Formula; Symmetry; expt.; Functional; Bulk modulus B_0 [GPa]
GaTi4B2S; P-6m2; -; MACE-MPA-0 (machine-learned potential); 134
NiTaAs; P63/mmc; -; HSE06; 216
Al3Ga2As5; C2; -; PBEsol; 71
Y2GaScN4; Cmmm; -; PET-OMAD-S (machine-learned potential); 166
Zr2P2O; C2/m; -; PBEsol; 92
GaMoTa; I4mm; -; PBEsol; 204
Ta6CSb; R-3; -; PBEsol; 208
Ru6NbTi; P4/mmm; -; PBEsol; 284
Ga7P2Bi4Sb; R3m; -; MACE-MPA-0 (machine-learned potential); 49
AgIn2Sn; P4mm; -; PBEsol; 55
RbCsTe; F-43m; -; AFQMC; 13
MgCdSeTe; I212121; -; PET-MAD-S 1.6+D3(BJ) (machine-learned potential); 43
AgCuZr; P4/nmm; -; PBEsol; 123
In3Ga2N5; I-4m2; -; GFN1-xTB (tight binding); 85
AlAg2AsS4; P1; -; PET-MAD-S 1.6 (machine-learned potential); 40
CO2; P43212; CO2 (I, Pa-3): bulk modulus = 6.1 GPa; PET-OMAD-S (machine-learned potential); 133
Cd2Ge2AsP3; C2; -; PET-MAD-S 1.6 (machine-learned potential); 68
La3SnN; Imm2; -; PBEsol; 54
Mo3CrZrTa; R3m; -; HSE06; 231
MoNbN; P4/nmm; -; PBEsol; 312
Rb2CdCl2Br2; I4/mmm; -; PBE0; 18
Hg3Se2Te; P3m1; -; PBEsol; 47
Rb2AuAs; Cmcm; -; HSE06; 18
Ca3SrCl8; Pm-3m; -; rVV10; 43
Mo3Nb; Cmcm; -; PET-OMAD-S (machine-learned potential); 232
LaZn2Ga3; P6/mmm; -; PBEsol; 77
IrCuAl4; R-3m; -; MACE-MPA-0 (machine-learned potential); 107
RuPdZnGa; F-43m; -; PBEsol; 198
Ga2AlBN4; P-42m; -; PET-OMat-S (machine-learned potential); 209
Zn2Ba2SiGe; P-6m2; -; PET-MAD-S 1.6 (machine-learned potential); 48
CuW4; I4/m; -; PBEsol; 280
Mn2CuGe; P4/mmm; -; PBEsol; 171